DFT results

Ta guest atoms at the symmetric (101̄2)[12̄10] tilt boundary of hcp Ru, solute coverage of 1.46 nm⁻² by r2SCAN meta-GGA (remark: this method missed its lab check) → lowest segregation energy E_seg,min with respect to the most stable solute site in bulk Ru (negative if bound) -0.51 eV